Calculated properties

Compound & Symmetry & System & Method & Remark & Result \\
\hline
Ti3In & Pm-3m & neutral In on the Ti site (In_Ti), 32-atom cell, In-rich growth conditions & r2SCAN & - & defect formation enthalpy ΔHf -0.11 eV \\
K6Na6Bi3Sb & Cm & - & PBEsol & - & heat of formation -0.40 eV/atom \\
ZrO2 & C2/m & neutral Zr vacancy (site 1 of 2), 36-atom cell, O-rich & r2SCAN & doubtful: two programs disagree under PBEsol & defect formation enthalpy ΔHf 7.72 eV \\
Ba2Al & P-62m & - & HSE06 & - & density of states N(E) averaged over approximately EF ± 0.4 eV 0.963 states/eV per atom; elastic tensor component C11 10.90 GPa; elastic tensor component C12 28.89 GPa; elastic tensor component C13 10.42 GPa; elastic tensor component C33 30.39 GPa; elastic tensor component C44 12.99 GPa \\
InGa2As3 & C2221 & Mg on the In site (Mg_In), on 1 of 4 sublattice sites & HSE06 & - & calculated largest gap near EF 1.000 eV; calculated energy separation between the highest filled and lowest empty states 0.000 eV \\
Mg2Zn3Se2Te3 & R3m & (11-20) surface, 6.4 Å thick & r2SCAN & - & IP 5.65 eV \\
Ag3CuAl3 & I4mm & - & SG4 & - & density of states N(E) averaged over approximately EF ± 0.2 eV 0.276 states/eV per atom \\
AgCu4AuSn2 & Amm2 & Mg on the Ag site (Mg_Ag), on 1 of 4 sublattice sites & optPBE-vdW & doubtful: it includes the strain energy of another functional's geometry & substitution energy E_sub -0.49 eV \\